## InGaZnO4 (amorphous, low density, 4.75 g/cm³), In atom (neighbours O at 2.04, 2.06, 2.10 and 2.10 Å; nearest metal Zn at 3.03 Å; 4.46 Å from the defect) at an O vacancy (charge +1; the missing O was bonded to 2 In and 1 Ga; nearest metals In at 1.6 Å, Ga at 1.9 Å, Zn at 2.5 Å, In at 2.8 Å and Ga at 3.0 Å)
LAK on r2SCAN geometries results
remark: not checked against measurements; a learned potential made the glass; the isotropic part lacks core polarization; this form is never the stable one in HSE06
isotropic ¹¹⁵In hyperfine coupling: 80.0 MHz
principal ¹¹⁵In hyperfine value (smallest in size): 75.0 MHz
principal ¹¹⁵In hyperfine value (middle in size): 76.0 MHz
principal ¹¹⁵In hyperfine value (largest in size): 88.0 MHz

## amorphous In-Zn mixed oxide with a molar In-to-Zn ratio of 2:1, In atom (neighbours O at 2.09, 2.11 and 2.12 Å; nearest metal Zn at 3.13 Å; 2.4 Å from the defect) with the most spin in its sphere at an O vacancy (charge +1; the missing O was bonded to 1 In and 3 Zn; nearest metals Zn at 1.9 Å, Zn at 2.4 Å, In at 2.4 Å, Zn at 2.5 Å and In at 3.3 Å)
HSE06 on r2SCAN geometries results
remark: not checked against measurements; a learned potential made the glass; this method's Ga and In couplings were 30 to 70% too small in two measured radicals; the isotropic part lacks core polarization; this form is never the stable one in HSE06
isotropic ¹¹⁵In hyperfine coupling: 4142 MHz
principal ¹¹⁵In hyperfine value (smallest in size): 4040 MHz
principal ¹¹⁵In hyperfine value (middle in size): 4045 MHz
principal ¹¹⁵In hyperfine value (largest in size): 4341 MHz